According to ωB97X-D3(BJ), the saddle point for the gas-phase IrF$_{6}$ + N$_{2}$H$_{4}$ → Ir(NH$_{2}$NH)F$_{5}$ + HF protonolysis reaction (quartet path) has an incipient H–F bond distance of 0.97 Å and a Mayer's bond order for the nascent hydrogen-fluorine bond of 0.83. According to ωB97X-D3(BJ), the reactant adduct in the vapor-phase protolysis step RuF5 + N2H4 → Ru(NH2NH)F4 + HF (spin quartet) (remark: spin-contaminated) has a H-F internuclear distance for the bond formed in going from reactants to products of 1.44 Å and a Mayer bond order for the hydrogen–fluorine bond established in the course of the reaction of 0.22.